Simulation summary

At the PBEsol level, Ni on W's site at the 1/2⟨111⟩ screw dislocation in W [Im-3m] (Burgers vector 1/2⟨111⟩, line along ⟨111⟩, one defect per 8.2 Å of line) (remark: the same calculation in r2SCAN missed its lab check) shows a binding energy to the dislocation (positive = attractive) of 1.09 eV.
At the r2SCAN level, interstitial Na at the C core of the basal 90° Shockley partial in SiC [P63mc] (4H polytype, Burgers vector 1/3⟨1-100⟩, line along ⟨11-20⟩, glide plane (0001), core structure: glide set, with the double-period reconstruction, one defect per 12.3 Å of line) (remark: this method missed its lab check in Si) shows a defect–dislocation binding energy at E<sub>F</sub> = E<sub>V</sub> + 0.48 eV, positive for attraction of 2.03 eV and a defect–dislocation binding energy at E<sub>F</sub> = E<sub>V</sub> + 2.4 eV, positive for attraction of 4.07 eV.
At the HSE06 on r2SCAN geometries level, Cr on an interstitial site at the Shockley partial with a 90° angle between Burgers vector and dislocation line in cubic silicon [Fd-3m] (Burgers vector 1/6⟨112⟩, line along ⟨110⟩, glide plane (111), core structure: glide set, with the double-period reconstruction, one defect per 15.4 Å of line) (remark: the same calculation in r2SCAN missed its lab check) shows a defect–dislocation binding energy at E<sub>F</sub> = E<sub>V</sub> + 0.09 eV, positive for attraction of 0.50 eV and a defect–dislocation binding energy at E<sub>F</sub> = E<sub>V</sub> + 0.97 eV, positive for attraction of 0.50 eV.
According to r2SCAN, interstitial H at the As core of the 90° Shockley partial in GaAs [F-43m] (Burgers vector 1/6⟨112⟩, line along ⟨110⟩, glide plane (111), core structure: glide set, with the double-period reconstruction, one defect per 16.0 Å of line) (remark: this method missed its lab check in Si; includes the potential of a charged line, which depends on the cell) has a defect–dislocation binding energy at midgap E<sub>F</sub>, q = -1 at the core and q = +1 in the bulk, positive for attraction of 1.31 eV and a binding energy to the dislocation in charge state -1 (positive = attractive) of 1.75 eV.
At the r2SCAN level, P substituting for N at an a-type threading edge dislocation (TED) in hexagonal gallium nitride [P6<sub>3</sub>mc] (Burgers vector 1/3⟨11-20⟩, line along [0001], glide plane (1-100), core structure: 5/7 ring, one defect per 10.4 Å of line) (remark: this method missed its lab check in Si) shows a binding energy to the dislocation, positive if they attract, Fermi level 51% of the way up the gap, charge +1 at the core and 0 in the bulk of 2.85 eV, a binding energy to the dislocation in charge state +1 (positive = attractive) of 4.07 eV and a binding energy to the dislocation in charge state 0 (positive = attractive) of 2.86 eV.
At the r2SCAN level, Bi_Ge at the 30° Shockley partial in cubic germanium [Fd-3m] (Burgers vector 1/6⟨112⟩, line along ⟨110⟩, glide plane (111), core structure: glide set, with its core atoms paired along the line, one defect per 16.1 Å of line) (remark: this method missed its lab check in Si) shows a defect–dislocation binding energy at E<sub>F</sub> = E<sub>V</sub> + 0.09 eV, positive for attraction of 0.29 eV and a defect–dislocation binding energy at E<sub>F</sub> = E<sub>V</sub> + 0.23 eV, positive for attraction of 0.32 eV.
According to dielectric-dependent r2SCAN hybrid on r2SCAN geometries, the N vacancy at the threading screw (c-type) dislocation in AlN [P63mc] (Burgers vector [0001], line along [0001], lowest core structure found, one defect per 10.0 Å of line) (remark: the same calculation in r2SCAN missed its lab check in Si) has a binding energy to the dislocation in charge state +1 (positive = attractive) of 3.71 eV.
At the RPBE on PBEsol geometries level, P_Mo at the 1/2⟨111⟩ edge dislocation in cubic molybdenum [Im-3m] (Burgers vector 1/2⟨111⟩, line along ⟨112⟩, glide plane (110), one defect per 7.7 Å of line) (remark: the same calculation in r2SCAN missed its lab check in other metals) shows a binding energy to the dislocation (positive = attractive) of 1.60 eV.
According to PBEsol, Mo on Ru's site at the basal ⟨a⟩ edge dislocation in Ru [P63/mmc] (Burgers vector 1/3⟨11-20⟩, line along ⟨1-100⟩, glide plane (0001), one defect per 9.3 Å of line) (remark: the same calculation in r2SCAN missed its lab check in other metals) has a binding energy to the dislocation (positive = attractive) of 0.40 eV.
According to r2SCAN on PBEsol geometries, H interstitial at the 1/2⟨110⟩ edge dislocation in cubic iridium [Fm-3m] (Burgers vector 1/2⟨110⟩, line along ⟨112⟩, glide plane (111), one defect per 9.4 Å of line) (remark: this method missed its lab check in other metals) has a binding energy to the dislocation (positive = attractive) of 0.74 eV.
According to r2SCAN on PBEsol geometries, substitutional Re on the Cu site at the 1/2⟨110⟩ 60° dislocation in cubic copper [Fm-3m] (Burgers vector 1/2⟨110⟩, line along ⟨110⟩, glide plane (111), one defect per 7.6 Å of line) (remark: this method missed its lab check) has a binding energy to the dislocation (positive = attractive) of 0.08 eV.
At the r2SCAN on PBEsol geometries level, Si on Nb's site at the 1/2⟨111⟩ edge dislocation in Nb [Im-3m] (Burgers vector 1/2⟨111⟩, line along ⟨112⟩, glide plane (110), one defect per 8.0 Å of line) (remark: this method missed its lab check in other metals) shows a binding energy to the dislocation (positive = attractive) of 0.75 eV.
At the dielectric-dependent r2SCAN hybrid on r2SCAN geometries level, substitutional As on the P site at the In-core 90° Shockley partial in cubic indium phosphide [F-43m] (Burgers vector 1/6⟨112⟩, line along ⟨110⟩, glide plane (111), core structure: glide set, with the double-period reconstruction, one defect per 16.7 Å of line) (remark: the same calculation in r2SCAN missed its lab check in Si) shows a binding energy to the dislocation in charge state 0 (positive = attractive) of 0.17 eV.